Calculated properties

formula & system & theory & remark & molecular ΔE$_{ads}$ (negative for binding) [eV] \\
\hline
methylated a-SiO$_2$ slab modeling SiOCH, bearing 2.8 Si-CH$_3$ groups and 1.4 OH groups per nm² & RuO4 adsorbed on a full inhibitor layer of (dimethylamino)dimethyl(octyl)silane (bound by SiMe2(nOct)(NMe2) + H* → SiC10H23* + C2H7N; 0.7 per nm²), lateral cell area: 1.45 nm² & HSE06-D3(BJ)//r2SCAN+rVV10 & not checked against measurements; one patch of a glass that a learned potential made; the slab may have a lower form & -0.46 \\